Computed values

At the GFN1-xTB (tight binding) level, AlGa2P2As [Cm] shows an atomic volume of 22.4 Å^3/atom.

According to PBEsol, Ba2P [Fm-3m] has an atomic volume of 35.8 Å^3/atom.

At the SevenNet-0 (machine-learned potential) level, γ-TiAl [P4/mmm] shows an atomic volume of 16.2 Å^3/atom.

At the AK13 level, aluminium niobate [Pnc2] shows a mh* (harmonic average over directions) of 2.290 m_0.

At the PBEsol level, In5As2Sb3 [Imm2] (-4.5% (001) biaxial strain) (remark: without LO-TO splitting) shows a highest-frequency Γ mode without LO–TO splitting of 220 1/cm.

At the PBEsol level, BaGeF4 [Amm2] shows a Debye temperature ΘD from the average sound velocity of 225.9 K.

According to PET-MAD-S 1.6 (machine-learned potential), Sn2SiN4 [P21/m] has a longitudinal sound speed in the polycrystalline material of 6.465 km s⁻¹, a polycrystalline transverse sound velocity of 2.993 km s⁻¹ and a Debye temperature ΘD from the average sound velocity of 412.1 K.

At the rVV10 level, SnGe5P6 [Cm] shows an E_form of 0.02 eV/atom.

At the SevenNet-0 (machine-learned potential) level, Ba4O3F [Pm-3m] shows a shear modulus (VRH average) of 26.13 GPa, an E_VRH of 67.97 GPa, an elastic constant C11 of 92.32 GPa, an elastic constant C12 of 39.10 GPa, an elastic constant C44 of 25.81 GPa and a νH of 0.301.

According to PET-OMat-S (machine-learned potential), TaGeSb [P4/nmm] (remark: without LO-TO splitting) has a highest-frequency Γ mode without LO–TO splitting of 212 1/cm.

At the vdW-DF3-opt2 level, NiZnSb2 [P-3m1] shows a density of states N(E) averaged over approximately EF ± 0.2 eV of 0.410 states/eV per atom and an average Fermi velocity of 6.100 10⁵ m/s.

At the r2SCAN+rVV10 level, Au2CaSi2 [Fmmm] shows a density of states N(E) averaged over approximately EF ± 0.4 eV of 0.280 states/eV per atom.

According to r2SCAN-L, Mo2ZrSiC4 [P3m1] (+0.5% (10-10) biaxial strain) has a density of states N(E) averaged over approximately EF ± 0.2 eV of 0.340 states/eV per atom.

At the HSE06 level, CaNiSi [P4/nmm] shows an atomic volume of 18.6 Å^3/atom.

As measured, GaN (P63mc) has a band gap of 3.4 eV (2H). According to SCAN, wurtzite gallium(III) nitride [P63mc] has a calculated minimum direct band gap of 2.392 eV.

According to HISS, AuNb2Ta2 [C2/m] has an atomic volume of 17.8 Å^3/atom.